[r2SCAN] tetragonal MnIrGa [I-4m2]: net spin moment = 0.0 μ_B/atom
[r2SCAN] Cs2NaCeCl6 [Fm-3m]: net spin moment = 0.1 μ_B/atom